Calculated properties

| formula | space group | functional | remark | energy relative to the composition-weighted average of MgAl₂O₄ and MgGa₂O₄ in their Cmcm forms [meV per atom] |
|---|---|---|---|---|
| Mg₂AlGa₃O₈ | Cm, #8 | WC | doubtful: it includes the strain energy of another functional's geometry | 5.980 |
| Mg2Al3GaO8 | Cm | WC | doubtful: it includes the strain energy of another functional's geometry | 6.040 |